Computed values

compound & space group & case & method & result & observed \\
\hline
triclinic Zr$_2$Te$_4$O$_{11}$Cl$_2$ & P$\bar{1}$, No. 2 & - & r2SCAN+rVV10 & static dielectric constant κ 16.5 & - \\
MgGeAs2 & I-42d & - & r2SCAN+rVV10 & formation enthalpy -0.34 eV per atom & - \\
tetragonal ScRu$_2$Si$_2$ & I4/mmm, No. 139 & - & r2SCAN & slope of wavenumber versus pressure for the highest mode at the Brillouin zone centre 6.24 cm⁻¹ per GPa; −∂ln ω/∂ln V of the highest-frequency phonon at Γ 2.35; pressure coefficient of the highest-frequency Raman mode 6.24 cm⁻¹ per GPa; lowest Grüneisen coefficient of Brillouin-zone-centre vibrations with frequencies exceeding 50 cm⁻¹ 0.62; B (hydrostatic compression) 174 GPa; ω$_{max}$(Γ) without LO-TO splitting 462 1/cm & - \\
La3Ge2Br2Cl & C2/m & no spin & r2SCAN+rVV10 & mean atomic volume 29.2 Å³ per atom & - \\
cubic TlMgCl$_3$ & Pm$\bar{3}$m, No. 221 & - & r2SCAN+rVV10 & formation enthalpy -1.84 eV per atom & - \\
rocksalt ZrC & - & - & PBEsol, quasi-harmonic to first order & PBEsol coefficient of linear thermal expansion (CLTE) at 300 K, averaged over the three axes 5.6 10⁻⁶/K; average linear thermal expansion coefficient from 300 to 1000 K calculated with PBEsol 6.7 10⁻⁶/K; PBEsol Grüneisen parameter γ at 300 K 1.58; isochoric thermal pressure coefficient at 300 K calculated with the PBEsol functional 3.87 MPa/K & linear thermal expansion coefficient 6.66 10⁻⁶/K (cubic) \\
hexagonal LiSr$_2$CuAs$_2$ & P$\bar{6}$m2, No. 187 & - & r2SCAN+rVV10 & CBM effective mass 0.62 m0 & - \\
rhombohedral LuSc$_3$Sn$_3$ & R3c, No. 161 & - & r2SCAN & mass density 6.43 g/cm³; energy relative to competing phases 38 meV per atom; cohesive energy 4.46 eV per atom; N(E$_F$) 0.16 per eV per atom & - \\
tetragonal AgTiI$_5$ & I$\bar{4}$, No. 82 & - & an independent-particle absorption spectrum (r2SCAN+rVV10, shifted to HSE06's gap) & high-frequency dielectric constant ε$_∞$ in the independent-particle approximation 6.23; polarization anisotropy of the absorption onset 0.04 eV; calculated blueshift of the optical absorption onset from the electronic band gap 0.32 eV & - \\
monoclinic KPb$_3$SbTe$_5$ & C2/m, No. 12 & - & r2SCAN+rVV10 & calculated direct band gap 0.50 eV & - \\
trigonal Sr$_3$ZnTa$_2$O$_9$ & P$\bar{3}$m1, No. 164 & - & r2SCAN, averaged at 300 K & mean hole effective mass m$_h$* 0.98 m0 & - \\
BaAg2MgV2O8 & P-3 & - & r2SCAN & mass density 5.32 g/cm³; energy relative to competing phases -9 meV per atom; cohesive energy 5.32 eV per atom & - \\